DFT results

Ca2LaNbO6 [R3], Ca on La's site by r2SCAN with HSE06 band edges -> no. of unpaired electrons for defect charge +1 0.00, no. of unpaired electrons for defect charge 0 1, no. of unpaired electrons for defect charge -1 0.00
SnBrCl(101) surface [Pnma], 2 Br termination above Sn, from the bulk band edges by r2SCAN+rVV10 -> conduction band minimum below the vacuum level 3.67 eV